Simulation summary

(0001) face of beta-Si3N4 carrying 6.0 NH2 sites and 6.0 NH sites per nm², band of the scissor of NH2 bonded to Hf (mixed with the scissor of NH2 bonded to Hf and Si; 2 modes per cell) at the reacting site after the step N-H* + N-Hf(NH2)3* → (N)2Hf(NH2)2* + NH3 (earlier: HfCl4 binds at N-H and loses Cl as HCl, then NH3 replaces the grafted group's Cl with NH2, releasing HCl (three times)), slab model with a cell area of 1.5 nm² / r2SCAN+rVV10 (remark: such values missed their lab check in r2SCAN+rVV10; the product may have lower forms) / harmonic wavenumber of the lowest mode in the band: 1535 cm⁻¹ / highest harmonic normal-mode frequency within the band: 1541 cm⁻¹
α-cristobalite SiO2(101) with a single-silanol surface concentration of 4.9 × 10¹⁴ cm⁻², reaction O-SiH2(NHtBu)* + H2O2 → O-SiH(NHtBu)(OH)* + H2O (oxidant's insertion; following O-H* + SiH2(NHtBu)2 → O-SiH2(NHtBu)* + tBuNH2; the grafted Si is bonded to one O of the surface), computational cell spanning 1.63 nm^2 / HSE06-D3(BJ)//r2SCAN+rVV10 with a CCSD(T) cluster correction (remark: not checked against measurements) / energy change on reactant adsorption (adsorbed minus separated): -0.73 eV / energy of the separated products relative to the separated reactants: -4.84 eV / net energy change for adsorption plus surface reaction, starting from separated reactants and excluding product desorption: -5.56 eV / energy change on desorption of the product molecule (adsorbed → gas): 0.72 eV
ordered Mg0.5Zn0.5O in Pmc2_1, #26, substitutional P on the O site (PO), ordered alloy, lattice site 2a, coordination shell Mg ×2, Zn ×2 at avg. 1.98 Å / HSE06 (remark: a charge may not be stable; not checked against measurements) / maximum stable charge state: 7 e
interstitial O near the SiO2/4H-SiC interfaces on both polar faces (model 3), 4.6 Å into the 4H-SiC from interface 1 (4H-SiC Si face (0001) against SiO2), q=0 bonding 1 C + 1 Si, q=-2 bonding 3 Si / r2SCAN (remark: one site in one model; the same calculation in HSE06 missed its lab check) / effective correlation energy U (negative for negative-U behavior), charge state -1: -1.25 eV